Compound  Symmetry  System  expt.  Method  Remark  Result
Mn1 Mo6 Se8  R$\bar{3}$, no. 148  -  -  optB88-vdW  -  net magnetic moment 0.29 μB per atom
Hf1 S1 Se1  P2/m, no. 10  uniaxial strain ε = +1% along [001]  -  PBE+D3(BJ)  -  lowest optical phonon at the zone centre (negative if imaginary) 57.00 cm⁻¹
Co2 Ni9 Pt1  P4/mmm, no. 123  -  -  TPSS  -  net magnetic moment 0.78 μB per atom
sinoite (disilicon dinitride oxide)  -  (100) plane strained biaxially by +2%  unstrained Si2N2O (sinoite, Cmc21): refractive index = 1.85 (at 589 nm, greatest principal value)  LDA  -  mean electronic relative permittivity 3.386; long-wavelength refractive index (mean over directions) 1.840
In1 Mn2 Sb1  P$\bar{6}$m2, no. 187  -  -  SevenNet-l3i5 (machine-learned potential)  -  elastic constant C44 13.77 GPa
Co1 Fe1 Ni1 Pt1  Pmmm, no. 47  (010) plane strained biaxially by -0.8%  -  optB88-vdW  -  calculated band gap 0.00 eV
Al3 In1 O8 Zn2  Cm, no. 8  -  -  HSE06@PBE  -  calculated band gap 4.12 eV
C3 Hf2 V1  C2/m, no. 12  uniaxial strain ε = -1% along [010]  -  GGA-PBE  -  longest distance from V to its first shell of neighbours 2.235 Å; mean transverse strain 0.209 %
Al1 N8 Sc7  R$\bar{3}$m, no. 166  -  -  PET-OMat-S (machine-learned potential)  without LO-TO splitting  highest zone-center phonon frequency 659 cm⁻¹
Al8 Mo1 Ti3  Imm2, no. 44  (001) plane strained biaxially by -3%  -  GGA-PBEsol  -  volume 14.8 Å³ per atom
Ba2 La1 Li1 O12 Ti4  I4/mmm, no. 139  -  -  LDA  -  density 5.705 g/cm³; mean distance to the nearest neighbour 2.086 Å; lattice constant a 5.494 Å; lattice constant c 15.51 Å; mean distance from the Ba site to its 12 nearest neighbours 2.785 Å
Ge1 Se1 Sn3 Te3  R3m, no. 160  (0001) plane strained biaxially by -2%  -  GGA-PBEsol  -  energy relative to the unstrained cell 4.568 meV/atom; mean in-plane stress, positive in tension -1.190 GPa
SnGeSi4N8  Pm  -  -  r²SCAN  -  calculated smallest direct gap 3.429 eV
Fe2 Mn1  C2/m, no. 12  uniaxial strain ε = -2.25% along [100]  -  GGA-PBEsol  doubtful  volume 10.2 Å³ per atom
tetragonal dimolybdenum nitride  -  (001) plane strained biaxially by +1%  unstrained Mo2N (β, tetragonal, I41/amd): a = 4.204 Å, density = 9.3 g/cm³  r²SCAN  -  lattice constant a 4.305 Å; lattice constant c 7.843 Å; density 9.408 g/cm³; mean distance to the nearest neighbour 2.083 Å; shortest distance from N to its first shell of neighbours 2.083 Å; longest distance from N to its first shell of neighbours 2.156 Å
Mo1 S6 Ta1 Zr1  -  nanosheet  -  r²SCAN  -  calculated band gap 0.00 eV
rutile GeO2  P42/mnm  -  density = 6.239 g/cm³ (tetragonal, 298 K), a = 4.397, c = 2.862 Å (rutile type)  GGA-PBE  -  density 5.938 g/cm³; mean distance to the nearest neighbour 1.901 Å; lattice constant a 4.486 Å; lattice constant c 2.908 Å; mean distance from the Ge site to its 6 nearest neighbours 1.916 Å
SiO2  C2/c  -  SiO2 (phase not stated): band gap = 9.0 eV (indirect)  GW (G0W0 from PBE)  -  calculated band gap 8.89 eV
Ba2 La1 O6 Ta1  R$\bar{3}$, no. 148  -  -  GGA-PBE  -  volume 16.6 Å³ per atom
InI (indium monoiodide)  -  nanosheet  -  LDA  -  calculated smallest direct gap 1.816 eV
HfZr3Se8  R-3m  +3.6% shear strain between [0001] and [1-100]  -  GGA-PBEsol  -  density of states within about 0.4 eV of the Fermi level 0.370 states/eV per atom; energy relative to the unstrained cell 1.658 meV/atom; shear stress 0.741 GPa
Bi1 In3 Pd8  P$\bar{6}$m2, no. 187  -  -  AM05  -  density of states within about 0.4 eV of the Fermi level 0.460 states/eV per atom
Al1 Ga5 N5 P1  P3m1, no. 156  -  -  r2SCAN+D3(BJ)  -  density of states within about 0.4 eV of the Fermi level 0.038 states/eV per atom
Co1 Ge1 Ni1 Si1  Pmn2$_{1}$, no. 31  -2.25% [100] uniaxial strain, lateral dimensions fixed  -  rev-vdW-DF2  -  density of states within about 0.2 eV of the Fermi level 0.370 states/eV per atom
Au1 In1 Li1 Sn1  F$\bar{4}$3m, no. 216  -  -  r2SCAN+D3(BJ)  -  formation energy -0.20 eV per atom
Ge1 Si7  R3m, no. 160  -  -  PET-OMat-S (machine-learned potential)  -  formation energy 0.01 eV per atom
Ba1 Co4 O7 Tm1  Cc, no. 9  -  -  r²SCAN  4f levels left out  calculated gap between filled and empty bands at the mesh's k-points, which can be wider than the band gap (0 if under 0.1 eV) 0.00 eV
cubic perovskite lead zirconium oxide  -  -  -  GGA-PBEsol  doubtful  hole mass (harmonic mean over directions) 1.587 m_e
wurtzite gallium(III) phosphide  P6$_{3}$mc, no. 186  -  GaP (zincblende, F-43m): Debye temperature = 450 K (0 K)  LDA  -  elastic Debye temperature 431.2 K
Ga1 In2 O6 Y1  R3, no. 146  with the lattice vectors of BiIn$_{2}$GaO$_{6}$  -  HSE06@PBE  -  calculated band gap 3.18 eV
C1 Ge9  Cm, no. 8  (010) plane strained biaxially by +1.5%  -  GGA-PBEsol  -  longest distance from C to its first shell of neighbours 2.194 Å; strain normal to the (010) plane -0.701 %
Ge1 Ni8 Si3  Imm2, no. 44  pressurized to 4 GPa  -  SevenNet-l3i5 (machine-learned potential)  -  volume 11.0 Å³ per atom